{"formula": "hcp Ru(0001) / W-terminated W5Si3-type W5Si3(110) junction", "case": "written bottom/top, 16:3 surface unit cells matched, mismatch strain up to 0.9%, each crystal twisted by 9° from the previous one (close-packed rows)", "xc": "LAK + Landauer transport", "remark": "the same calculation in r2SCAN missed its lab check on sharp joins of pure metals; an idealized interface; may not be converged; a lower structure may exist", "specific resistance [fΩ m²]": 2.30, "mean electron reflection probability (incident from the lower Ru) [%]": 83.9, "mean electron reflection probability (incident from the upper W5Si3) [%]": 41.7, "Landauer conductance per area [×10¹⁵ S/m²]": 0.2735}
{"formula": "hcp Ru(0001) / Si-terminated fluorite CoSi2(111) junction", "case": "written bottom/top, 13:7 surface unit cells matched, mismatch strain up to 1%, each crystal twisted by 5° from the previous one (close-packed rows)", "xc": "LAK + Landauer transport", "remark": "the same calculation in r2SCAN missed its lab check on sharp joins of pure metals; an idealized interface", "specific resistance [fΩ m²]": 1.69, "mean electron reflection probability (incident from the lower Ru) [%]": 77.1, "mean electron reflection probability (incident from the upper CoSi2) [%]": 53.1, "Landauer conductance per area [×10¹⁵ S/m²]": 0.3847}
{"formula": "the Σ13 (111) twist grain boundary in fcc Rh", "xc": "r2SCAN + Landauer transport", "remark": "this method missed its lab check", "specific resistance [fΩ m²]": 0.294, "mean electron reflection probability [%]": 39.3, "Landauer conductance per area [×10¹⁵ S/m²]": 1.340}
{"formula": "the Σ11 (441)/(-2-25)[1-10] asymmetric tilt grain boundary in fcc Al", "xc": "LAK + Landauer transport", "remark": "the same calculation in r2SCAN missed its lab check; a lower structure may exist", "specific resistance [fΩ m²]": 0.436, "mean electron reflection probability (incident from the (441) grain) [%]": 36.2, "mean electron reflection probability (incident from the (-2-25) grain) [%]": 38.7, "Landauer conductance per area [×10¹⁵ S/m²]": 0.8580}
{"formula": "Σ31 (651)[-111] symmetric tilt grain boundary in fcc Cu", "xc": "LAK + Landauer transport", "remark": "the same calculation in r2SCAN missed its lab check", "specific resistance [fΩ m²]": 0.0949, "mean electron reflection probability [%]": 9.94, "Landauer conductance per area [×10¹⁵ S/m²]": 1.048}
{"formula": "Σ53 (950)[001] symmetric tilt grain boundary in bcc Ta", "xc": "r2SCAN + Landauer transport", "remark": "this method missed its lab check; may depend on the cell's size", "specific resistance [fΩ m²]": 0.684, "mean electron reflection probability [%]": 54.4, "Landauer conductance per area [×10¹⁵ S/m²]": 0.7949}
{"formula": "antiphase boundary on (0 0 1) with displacement vector 1/2[1 0 0] in fluorite AuAl2", "xc": "PBEsol+SOC + Landauer transport", "remark": "the same calculation in r2SCAN missed its lab check on pure metals' clean boundaries", "specific resistance [fΩ m²]": 0.646, "mean electron reflection probability [%]": 29.7, "Landauer conductance per area [×10¹⁵ S/m²]": 0.4598}
{"formula": "[11̄00] symmetric tilt grain boundary with boundary plane (112̄3) in hcp Os", "xc": "PBEsol + Landauer transport", "remark": "the same calculation in r2SCAN missed its lab check", "specific resistance [fΩ m²]": 0.768, "mean electron reflection probability [%]": 52.7, "Landauer conductance per area [×10¹⁵ S/m²]": 0.6858}
{"formula": "bcc-W(110)/fcc-Cu(111) interface at an interfacial O coverage of 7 atoms nm⁻²", "case": "written bottom/top, 14:18 surface unit cells matched, mismatch strain up to 1.3%, each crystal twisted by 6° from the previous one (close-packed rows)", "xc": "PBEsol + Landauer transport", "remark": "the same calculation in r2SCAN missed its lab check on sharp joins of pure metals; an idealized interface", "specific resistance [fΩ m²]": 1.67, "mean electron reflection probability (incident from the lower W) [%]": 57.8, "mean electron reflection probability (incident from the upper Cu) [%]": 66.6, "Landauer conductance per area [×10¹⁵ S/m²]": 0.3729}
{"formula": "bcc Mo(110) / bcc W(110) junction", "case": "mean of 3 small samples, listed from the bottom up, strained by up to 0.3%, close-packed rows parallel, with about 50% of the atoms exchanged at random between the two interfacial planes", "xc": "r2SCAN + Landauer transport", "remark": "this method missed its lab check on sharp joins of pure metals; the mixing is imposed, and needn't be stable", "specific resistance [fΩ m²]": 0.277}
{"formula": "Σ35 (513)[11-2] symmetric tilt grain boundary in rock-salt ZrN", "xc": "r2SCAN + Landauer transport", "remark": "this method missed its lab check on pure metals' clean boundaries; may not be converged", "specific resistance [fΩ m²]": 0.767, "mean electron reflection probability [%]": 46.4, "Landauer conductance per area [×10¹⁵ S/m²]": 0.6050}
{"formula": "the fcc Cu(111) / hcp Ru(0001) junction", "case": "listed from the bottom up, matched at 16:13 surface cells, strained by up to 1.9%, each crystal's close-packed rows turned from the last one's by 14°", "xc": "LAK + Landauer transport", "remark": "the same calculation in r2SCAN missed its lab check; an idealized interface", "specific resistance [fΩ m²]": 1.11, "mean electron reflection probability (incident from the lower Cu) [%]": 51.7, "mean electron reflection probability (incident from the upper Ru) [%]": 67.8, "Landauer conductance per area [×10¹⁵ S/m²]": 0.5385}